Simulation summary

At the r2SCAN level, Al-site Sn at the [1$\bar{1}$0] symmetric tilt Σ3 (112) grain boundary in CsCl-type RhAl (substitutional at the most open Al site, one solute per 0.87 nm²) (remark: not checked against measurements) shows a segregation energy relative to a substitutional site in bulk RhAl (negative = favorable segregation) of -0.89 eV.